{"formula": "baddeleyite-type HfO2", "case": "nearest-neighbor V(O)–Si(Hf) pair, at the O site with 3 Hf neighbors (average distance 2.08 Å), spin moment 0 μB in the 0 charge state and 1 μB in the -1 charge state", "xc": "r2SCAN", "remark": "one vibration describes it poorly; from an extrapolated curve; such values missed their lab check", "S (q = -1, from the q = 0 geometry)": 49}
{"formula": "beta-Si3N4", "sg": "P63/m", "case": "C on Si's site, net spin 0 μB at charge -2 and 1 μB at charge -3", "xc": "HSE06", "remark": "one charge is never the lowest (negative U); one vibration describes it poorly; such values missed their lab check", "S (q = -2, from the q = -3 geometry)": 27, "effective phonon energy ħΩ in charge state -2, along the -2/-3 configuration coordinate [meV]": 60, "effective phonon energy ħΩ in charge state -3, along the -2/-3 configuration coordinate [meV]": 54, "spectral width of the emission at T = 0 K (h⁺ capture, initial q = -3) [eV]": 0.41}
{"formula": "MgO", "sg": "Fm-3m", "case": "C on O's site, net spin 2 μB at charge +2 and 3 μB at charge +1", "xc": "DD-r2SCAN", "remark": "one charge is never the lowest (negative U); one vibration describes it poorly; from an extrapolated curve; such values missed their lab check", "S (q = +2, from the q = +1 geometry)": 24}
{"formula": "rutile SnO2", "sg": "P42/mnm", "case": "V(Sn), N↑ − N↓ equivalent to 0 μB at q = 0 and 1 μB at q = -1, higher-lying local minimum at q = 0", "xc": "HISS", "remark": "the same atoms are lower as another defect; a lower electronic state was found; one vibration describes it poorly; such values missed their lab check", "S (q = 0, from the q = -1 geometry)": 26, "effective phonon energy ħΩ in charge state 0, along the 0/-1 configuration coordinate [meV]": 85, "effective phonon energy ħΩ in charge state -1, along the 0/-1 configuration coordinate [meV]": 37}
{"formula": "cubic GaAs", "case": "nearest-neighbor V(As)–B(Ga) pair, N↑ − N↓ equivalent to 1 μB at q = 0 and 0 μB at q = -1, higher-lying local minimum at q = 0", "xc": "DD-r2SCAN", "remark": "the same atoms are lower as another defect; a lower electronic state was found; the pair isn't bound at some charges; one vibration describes it poorly; such values missed their lab check", "S (q = 0, from the q = -1 geometry)": 44, "effective phonon energy ħΩ in charge state 0, along the 0/-1 configuration coordinate [meV]": 9, "S (q = -1, from the q = 0 geometry)": 36, "effective phonon energy ħΩ in charge state -1, along the 0/-1 configuration coordinate [meV]": 14, "spectral width of the emission at T = 0 K (h⁺ capture, initial q = -1) [eV]": 0.12}
{"formula": "α-quartz SiO2", "case": "nearest-neighbor P(Si)–B(Si) pair, N↑ − N↓ equivalent to 1 μB at q = -1 and 0 μB at q = -2, higher-lying local minimum at q = -2", "xc": "DD-r2SCAN", "remark": "one charge is never the lowest (negative U); the pair isn't bound at some charges; one vibration describes it poorly; such values missed their lab check", "S (q = -1, from the q = -2 geometry)": 54, "effective phonon energy ħΩ in charge state -1, along the -1/-2 configuration coordinate [meV]": 43, "S (q = -2, from the q = -1 geometry)": 84, "effective phonon energy ħΩ in charge state -2, along the -1/-2 configuration coordinate [meV]": 27, "spectral width of the emission at T = 0 K (h⁺ capture, initial q = -2) [eV]": 0.68}
{"formula": "HfZrO4", "sg": "Pc", "case": "Rh on Hf's site, net spin 1 μB at charge -2 and 0 μB at charge -3, in a metastable form at charge -3", "xc": "DD-r2SCAN", "remark": "a lower electronic state was found; one vibration describes it poorly; such values missed their lab check", "S (q = -2, from the q = -3 geometry)": 47, "effective phonon energy ħΩ in charge state -2, along the -2/-3 configuration coordinate [meV]": 24, "S (q = -3, from the q = -2 geometry)": 37, "effective phonon energy ħΩ in charge state -3, along the -2/-3 configuration coordinate [meV]": 32}
{"formula": "wurtzite AlN", "case": "nearest-neighbor H(i)–Zn(Al) pair, N↑ − N↓ equivalent to 0 μB at q = 0 and 1 μB at q = -1, higher-lying local minimum at q = 0", "xc": "DD-r2SCAN", "remark": "one charge is never the lowest (negative U); one vibration describes it poorly; such values missed their lab check", "S (q = 0, from the q = -1 geometry)": 110, "effective phonon energy ħΩ in charge state 0, along the 0/-1 configuration coordinate [meV]": 40, "effective phonon energy ħΩ in charge state -1, along the 0/-1 configuration coordinate [meV]": 42, "spectral width of the emission at T = 0 K (h⁺ capture, initial q = -1) [eV]": 0.48}
{"formula": "wurtzite ZnO", "sg": "P63mc", "case": "Te(O), N↑ − N↓ equivalent to 0 μB at q = +4 and 1 μB at q = +3, higher-lying local minimum at q = +3", "xc": "HISS", "remark": "the same atoms are lower as another defect; a lower electronic state was found; one charge is never the lowest (negative U); an unsure charge correction; one vibration describes it poorly; such values missed their lab check", "S (q = +4, from the q = +3 geometry)": 52, "effective phonon energy ħΩ in charge state +4, along the +4/+3 configuration coordinate [meV]": 40, "S (q = +3, from the q = +4 geometry)": 50, "effective phonon energy ħΩ in charge state +3, along the +4/+3 configuration coordinate [meV]": 26, "free-to-bound emission linewidth at 0 K (electron capture in charge state +4) [eV]": 0.36}
{"formula": "monoclinic ZrO2", "sg": "P21/c", "case": "C(O), at the O site with 3 Zr neighbors (average distance 2.09 Å), spin moment 1 μB in the +3 charge state and 2 μB in the +2 charge state", "xc": "r2SCAN", "remark": "it has rearranged away from the named sites; one charge is never the lowest (negative U); the spin is unsure; one vibration describes it poorly; from an extrapolated curve; such values missed their lab check", "S (q = +2, from the q = +3 geometry)": 92}
{"formula": "α-Al2O3", "sg": "R-3c", "case": "C on O's site next to a vacancy of O, net spin 0 μB at charge +2 and 1 μB at charge +1, in a metastable form at charge +2", "xc": "HSE06", "remark": "a lower electronic state was found; one vibration describes it poorly; such values missed their lab check", "S (q = +2, from the q = +1 geometry)": 29, "effective phonon energy ħΩ in charge state +2, along the +2/+1 configuration coordinate [meV]": 40, "S (q = +1, from the q = +2 geometry)": 63, "effective phonon energy ħΩ in charge state +1, along the +2/+1 configuration coordinate [meV]": 50, "spectral width of the emission at T = 0 K (h⁺ capture, initial q = +1) [eV]": 0.54}